Computed values

tetragonal ordered Cs0.5Rb0.5Cl0.75Br0.25 [P4mm, #99], under biaxial strain of +0.8% in the (100) plane
functional: DFT (PBE)
remark: without LO-TO splitting
top optical phonon: 127 cm-1

cubic Co21Fe2B6 [Fm-3m, #225]
functional: DFT (PBE)
lattice constant a: 10.41 Å
density: 8.320 g/cm³
mean distance to the nearest neighbour: 2.108 Å

monoclinic InSbAl2As4 [Pm, #6]
functional: DFT-LDA
density: 4.814 g/cm³
mean distance to the nearest neighbour: 2.492 Å
lattice constant a: 6.163 Å
lattice constant b: 4.087 Å
lattice constant c: 8.158 Å
β of the conventional cell: 97.74 °

NaAuAs [P63/mmc]
functional: r2SCAN meta-GGA
volume: 23 Å³/atom

Bi [Fm-3m]
functional: r²SCAN+rVV10
computed band gap: 0.0 eV
measured: Bi (phase not stated): band gap = 0.8 eV (monolayer, planar honeycomb bonded to SiC(0001), topologically nontrivial gap)

tetragonal Pt3Co2Si10 [I4/mmm, #139]
functional: MACE-MPA-0 (machine-learned potential)
volume: 15 Å³/atom

Cs2NaAgF6 [Fm-3m]
functional: r2SCAN meta-GGA
density: 4.921 g/cm³
mean distance to the nearest neighbour: 2.328 Å
lattice constant a: 8.833 Å

zinc blende tantalum nitride
functional: DFT-LDA
remark: doubtful
mean distance to the nearest neighbour: 2.023 Å

antimony triiodide, free-standing 2D crystal
functional: PET-OMat-S (machine-learned potential)
lowest optical phonon at the zone centre (negative if imaginary): 27.98 cm⁻¹

BaMgF2Cl2 [R-3m]
functional: PET-MAD-S 1.6 (machine-learned potential)
energy of formation: -2.8 eV/atom

cubic tin disulfide [Fd-3m, #227]
functional: PET-OMAD-S+D3(BJ) (machine-learned potential)
shear modulus (Hill average): 30.28 GPa
Young's modulus (Hill average): 74.46 GPa
elastic constant C11: 73.62 GPa
elastic constant C12: 32.07 GPa
elastic constant C44: 38.97 GPa
Poisson's ratio (Hill average): 0.230

B2 FeTi
functional: DFT (PBE)
remark: doubtful
density of states within about 0.2 eV of the Fermi level: 0.279 states/eV per atom

LaRh3B [Pm-3m], +2.25% uniaxial strain along [001]
functional: r2SCAN meta-GGA
density of states within about 0.2 eV of the Fermi level: 0.715 states/eV per atom
energy relative to the unstrained cell: 5.651 meV/atom
uniaxial stress, positive in tension: 5.092 GPa

4H-zinc sulfide, under biaxial strain of -0.8% in the (0001) plane
functional: DFT (PBEsol)
lowest optical phonon at the zone centre (negative if imaginary): 47.26 cm⁻¹

monoclinic ordered Mg0.75Hg0.25F2 [C2/m, #12]
functional: DFT (PBEsol)
shear modulus (Hill average): 33.82 GPa
Young's modulus (Hill average): 89.70 GPa

trigonal Al2ScN3 [P3m1, #156], under biaxial strain of -1% in the (0001) plane
functional: DFT (PBEsol)
volume: 12 Å³/atom